[DFT-LDA] SnAu10Ge (space group P-1): mean density of states in a window of roughly ±0.4 eV centred on EF = 0.326 states/eV per atom
[SevenNet-0 (machine-learned potential)] Mo2TaHf (space group Fm-3m) (remark: without LO-TO splitting): ω_max(Γ) = 116 1/cm